DFT results

Calculations on Cl migration by the interstitial mechanism in Pt (space group Fm-3m) with r²SCAN (remark: not checked against measurements; run without spin, though r2SCAN would give the crystal moments; the small cell strains the interstitial, raising its energy; the small cell strains the saddle, raising its energy) yield a classical energy barrier to three-dimensional migration (no ZPE) of 1.01 eV and a ZPE-corrected migration barrier for 3D diffusion of 0.98 eV.
With rev-vdW-DF2 on r2SCAN+rVV10 geometries, we obtain for single Zr atom on freestanding 1H-MoS2 monolayer with two adjacent S vacancies in the top S layer (remark: the same calculation in r2SCAN+rVV10 missed its lab check) an E_sheet + E_free atom − E_sheet+atom at the most stable site of 7.06 eV, a penetration transition-state energy vs. free atom of -3.04 eV, an energy at the most stable site relative to an adatom on the pristine sheet of -3.66 eV and a transition-state energy of through-layer migration, adatom on the pristine layer as reference of 0.36 eV.
Calculations on H2S on the (0001) face of low-quartz SiO2 bearing 9.7 geminal silanol groups per nm² (molecularly adsorbed at 0.70 per nm²) with r2SCAN+rVV10 yield a distortion energy of the surface on adsorption of 0.01 eV, a distortion energy of the adsorbate, E_dist,ads of 0.00 eV, an interaction energy of the deformed adsorbate and surface of -0.28 eV, an adsorption energy contribution from nonlocal vdW correlation of -0.12 eV, a change in zero-point vibrational energy on adsorption of 0.04 eV and a highest harmonic ν̃ of the adsorbate of 2708 cm⁻¹.
Calculations on an O atom (bonded to 3 In and 1 Zn; 2.99 Å from the defect) at an O vacancy holding one H (charge -1; as H on metal; the missing O was bonded to 3 In; nearest metals Ga at 1.6 Å, In at 2.1 Å, In at 2.1 Å, In at 2.2 Å and In at 3.9 Å) in amorphous In-Ga-Zn oxide (In:Ga:Zn = 10:1:1) with r²SCAN (remark: not checked against measurements; a learned potential made the glass; it may ionize in a larger cell; metals trap two of the electrons, and in HSE06 such forms are almost never as stable as charge +1; without the cell's charged background, about 0.2 eV higher per unit of positive charge; with the core hole its sign may differ) yield an initial-state O 1s core-level shift (CLS) from the mean O binding energy in the defect-free film of 0.11 eV and an O 1s binding energy shift in the initial-state approximation, relative to the same atom without the defect of 0.11 eV.
Calculations on atomic H adsorbed on bare Cu(111) (coverage 1.14 per nm²) with RPA@PBEsol//r2SCAN+rVV10 yield an adsorption energy, defined as E(adsorbate/surface) − E(surface) − E(free adsorbate) of -2.51 eV.
With B2GP-PLYP-D3(BJ)//ωB97X-D3(BJ), we obtain for the gas-phase electron-impact dissociative ionization AsOF + e⁻ → O⁺ + AsF + 2e⁻ (remark: not checked against measurements) a thermodynamic threshold energy at 0 K of 19.16 eV.
With a mean-field microkinetic model on optB88-vdW//rev-vdW-DF2 (worse than guessing on published processes), we obtain for Ru-on-Ru(0001) thermal ALD with (dmbd)Ru(CO)3 dosed first, O2 second and NH3 third (doses: 10 Pa for 2 s then 100 Pa for 10 s then 100 Pa for 10 s, with 5 s purges, dmbd: 2,3-dimethylbutadiene) (remark: this model missed its lab check; the model has no sink for the precursor's carbon, so any that stays limits growth; no growth of Ru, with solid C favoured; that may be false, as this functional puts deposition too far uphill) a net number of Ru atoms deposited per unit area per cycle at 100 °C of 0.00 atoms/nm².
Calculations on an O atom (neighbours In at 2.09 Å (which has 6 O), In at 2.09 Å (6 O), In at 2.16 Å (6 O)) in low-density amorphous InGaZnO4 (5.53 g/cm³) (melt-quench model no. 3, without defects) with r²SCAN (remark: not checked against measurements; a learned potential made the glass) yield an initial-state O 1s core-level shift (CLS) from the mean O binding energy in the defect-free film of -0.41 eV.